DFT results

Crystal & System & Method & Remark & Result \\
\hline
initially bare amorphous Al2O3, after replacing 2.7 O per nm² by S & reaction O(surface) + H2S(g) → S(surface) + H2O(g), 1.11 nm² cell & r2SCAN+rVV10 & not checked against measurements; a rebuilt layer, which a real surface needn't reach; one patch of a glass that a learned potential made & mean reaction energy (from zero up to this coverage) 0.33 eV; mean reaction energy (from 0.9 per nm² up to this coverage) 0.40 eV \\
Si(100)-(2×1), with one Br on each dimer atom, after replacing 6.8 Br per nm² by F & reaction Br(surface) + 1/2 F2(g) → F(surface) + 1/2 Br2(g), 1.18 nm² cell & RPBE//r2SCAN+rVV10 & r2SCAN+rVV10 missed its lab check on metals & mean reaction energy (from zero up to this coverage) -2.47 eV \\